When ZnGaAlO4 (I-4) is calculated with r2SCAN, the maximum zone-centre vibrational frequency of the computational cell is 748.8 cm-1.
We ran HSE06 on Zr2TaNbO8F2 (P2) and found that its maximum zone-centre vibrational frequency of the computational cell is 916.9 cm-1 and its ΔH_mix relative to ZrNbO4F (P2221) and ZrTaO4F (P2221) is 0.402 meV per atom.
When K4IBrCl2F4 (Amm2) is calculated with HSE06, the maximum zone-centre vibrational frequency of the computational cell is 394.3 cm-1 and the ΔH_mix relative to K2BrClF2 (I4mm) and K2IClF2 (I4mm) is -2.847 meV per atom.
When Ni4In7Sn (P-43m) is calculated with r2SCAN, the maximum zone-centre vibrational frequency of the computational cell is 194.7 cm-1.